First-principles data

| crystal | symmetry | system | functional | remark | result |
|---|---|---|---|---|---|
| NaSr2CsCl6 | R3 | - | DD-r2SCANH | - | calculated minimum direct energy gap 8.622 eV |
| Sn4Si3C | P3m1 | - | DFT-LDA | without LO-TO splitting | ω$_{max}$(Γ) 551 cm⁻¹ |
| Zn2Si | Fm-3m | +2% biaxial strain in the (001) plane | r2SCAN meta-GGA | without LO-TO splitting | ω$_{max}$(Γ) 235 cm⁻¹ |
| Mn2PtB2 | Cmmm | - | PBEsol+DMFT | - | calculated E$_g$ 0.00 eV |